Computed values

* H at the Σ11 (113) symmetric tilt boundary about [1-10] in fcc Rh, solute in interstitial positions, 8.35 per nm² of boundary area: LAK + Landauer transport (remark: the same calculation in r2SCAN missed its lab check on pure metals' clean boundaries) solute-induced increase in specific grain boundary resistance 0.040 fΩ m², specific resistance 0.226 fΩ m², ⟨R⟩, average electron reflection probability 35.1 %, area-normalized Landauer conductance 1.548 ×10¹⁵ S/m²
* β-Si3N4(0001) with 6.0 surface NH2 and 6.0 surface NH species per square nanometre, reaction N-H* + MoF6 → N-MoF5* + HF (first ligand exchange), A = 1.50 nm² per surface cell: r²SCAN+rVV10 d(Mo–N) at the TS (bond formed) 1.98 angstrom, TS bond length of the N–H bond that is cleaved 1.34 angstrom, TS bond length of the Mo–F bond that is cleaved 2.42 angstrom, lower bound on the imaginary frequency of the transition state 495 cm⁻¹
* Mg-doped rutile TiO2 with 1 Mg replacing Ti and 1 O vacancy per 8 formula units, most stable candidate in the search, (101) layer of P1 symmetry locked in plane to the MoO2 lattice: HSE06 on r²SCAN+rVV10 geometries (remark: not checked against measurements; for one orientation of the dopants) calculated electronic band gap 3.85 eV
* amorphous mixed oxide of indium, gallium and zinc in the atomic proportions 4:2:3, Zn atom (bonded to 5 O; 3.08 Å from the defect) at an O vacancy holding one H (charge +1; as H on metal; the missing O was bonded to 3 In and 1 Zn; nearest metals In at 2.1 Å, In at 2.3 Å, Zn at 2.4 Å, In at 2.7 Å and Zn at 3.1 Å): r²SCAN (remark: not checked against measurements; a learned potential made the glass; without the cell's charged background, about 0.2 eV higher per unit of positive charge; with the core hole its sign may differ) Zn 1s BE shift (initial state only) vs. mean Zn BE of the defect-free film -0.24 eV, Zn 1s BE shift (initial state only, same atom, defective minus pristine) 0.06 eV